Compound, Case, Theory, Remark, Smallest bonded Ni–Si distance [Å], Ni-Si bond length (max) [Å], Ni–Cl bond length to the adsorbate [Å]
"bare NiSi (010) substrate (Pnma axes, b < a, c)", "surface Ni atom (bonded to 4 Si, and to Cl of the adsorbate; 0.2 Å above the adsorbate-free surface's top heavy atom) beside intact adsorbed GaCl3, 0.89 nm⁻² coverage", r²SCAN+rVV10, "the thin slab distorts; the surface is metastable, as it has a lower form; partly dissociated, with a bond stretched by over 18%; at best metastable, as a reacted form is lower", 2.24, 2.37, 2.34